formula & system & method & remark & energy required for desorption of the etch product [eV] \\
\hline
clean (10$\bar{1}$0)-oriented slab of wurtzite ZnO & reaction Zn(CH3COO)2* + 2 H* (on O) → Zn vacancy holding 2 H + Zn(CH3COO)2(g) at a top Zn atom (originally bonded to 3 O), lateral cell area of 1.34 nm² & RPBE//r²SCAN+rVV10 & not checked against measurements; a state may be metastable & 1.55 \\